With DFT-PBEsol, we obtain for a neutral gallium antisite on the iron site (Ga(Fe)) (next to 6 Co and 2 Fe) in orthorhombic Fe3Co3Ga2 in #47 (32-site supercell, all Δμ = 0 relative to the elemental phases) a defect formation enthalpy ΔHf of -0.58 eV.
With DFT-PBEsol, we obtain for a neutral O vacancy (site 2 of 6) in In2CrMnO6 in P1 (30-atom cell, from the pure elements) a defect formation enthalpy ΔHf of 3.98 eV.
Calculations on a neutral vacancy on the silver sublattice (V(Ag)) (site 1 of 4) in triclinic Ag7In3 in #2 (supercell of 30 atoms, under indium-rich conditions) with DFT-r2SCAN yield a defect formation enthalpy ΔHf of 0.38 eV.
Calculations on a neutral Ar interstitial in Ca3TaN3 in Cmcm (28-atom cell, from the pure elements) with DFT-PBEsol yield a defect formation enthalpy ΔHf of 4.29 eV.